Computed values

- V_O near the interface of amorphous Al₂O₃ deposited on monolayer MoS₂, within amorphous Al₂O₃ at 4.4 Å from interface 1, bonded neighbors of site: 3 Al, EF − EV(monolayer MoS₂) = 0, vs. molecular O₂: r²SCAN+rVV10 (remark: one site in one model; not converged with the cell's size; not checked against measurements) E_form(q = +1) 4.85 eV, E_form(q = 0) 7.05 eV
- Al(CH₃)₃_ad → Al(CH₃)₂_ad + CH₃_ad on F-precovered Al₃Ta(110) (Al-term., 15.1 F_ad/nm²), simulation cell of 1.4 nm² in the surface plane: rev-vdW-DF2 (remark: this method missed its lab check on clean surfaces' barriers; the surface itself rearranges; the layer rearranges into a lower form than its reference; the layer has a lower arrangement that the search missed; counts from the reactant's rearranged layer; the top may be too high, as its layer is in a higher form than the reactant's; the search may have missed a lower arrangement of the layer; may include a further rebuilding of the surface; the path may rise further; only an estimate, as no saddle converged) energy barrier for the surface reaction from the adsorbed initial state 0.78 eV
- Ti(0001) bearing 3.4 terrace Cl per nm², etch step *TiCl2 + *Cl → TiCl3(g) (the Ti is an adatom, and takes Cl from the terrace), lateral cell area of 1.19 nm²: rev-vdW-DF2//r²SCAN+rVV10 (remark: not checked against measurements; its electronic state is in doubt; r2SCAN+rVV10's magnetism here may be an artefact) reaction energy excluding product desorption 0.50 eV, energy change to the adsorbed product in its lowest-energy binding mode found 0.34 eV
- hydroxylated α-cristobalite SiO₂(101) (single silanols, 4.9 OH/nm²), band of the O-H stretch of hydrogen-bonded OH bonded to Si (the higher in wavenumber of 2 such; one mode per cell) at the reacting site after the step O-Hf(C5H5)(NMe2)2* → O-HfH(C5H5)(NMe2)* + MeN=CH2 (earlier: HfCp(NMe2)3 binds at O-H and loses NMe2 as HNMe2), lateral cell size 1.6 nm²: r²SCAN+rVV10 (remark: such values missed their lab check in r2SCAN+rVV10; the product may have lower forms) band position (harmonic approximation) 3541 1/cm, harmonic frequency ω of the deuterated analog (D for H) 2581 1/cm
- bare zinc-blende ZnS(110), O atom (bonded to S and Zn of the surface; O-surface S 1.65 Å, O-surface Zn 1.99 Å) of reacted O3 (split into 3 × O (on S and Zn)), areal coverage of 0.82 per square nanometer: r²SCAN on r²SCAN+rVV10 geometries (remark: other products may be lower) initial-state Bader charge of O (no core hole) -1.28 e, final-state partial charge on O from Bader analysis, including the charge of the core hole -0.78 e, change in adsorbate Bader electron population from the ground state to the core-hole state (overestimates electron transfer) 0.35
- tetragonal rutile SnO₂, substitutional indium impurity at the tin site (In_Sn), charge +1, spin 1, about C2v symmetry, nucleus: Sn with 6 O at 2.05 to 2.08 Å, 3.64 Å from the atom with the most spin, mean of 4 alike: HSE06 (remark: the isotropic part lacks core polarization) A(¹¹⁹Sn) principal value (smallest in magnitude) 7.54 MHz, ¹¹⁹Sn HFC tensor principal value (second largest in magnitude) 8.93 MHz, largest-magnitude principal value of the ¹¹⁹Sn hyperfine tensor 9.25 MHz
- an extra W atom in amorphous Si2N2O, mean over cells' lowest sites: DD-PBE0 on r²SCAN geometries (remark: not checked against measurements; a learned potential made the glass; the guest binds to a flaw of the glass in some cells) triple donor level (2+/3+) above Ev 0.88 eV, double donor level (+/2+) above Ev 1.83 eV, donor level (0/+) above Ev 2.85 eV
- H₂ dissociation (H₂* → 2 H*) on Mo(110) with 12.5 preadsorbed NH per nm², simulation cell of 1.12 nm² in the surface plane: optB88-vdW//rev-vdW-DF2 (remark: not checked against measurements) surface reaction energy ΔE, each adsorbate in its own cell -0.59 eV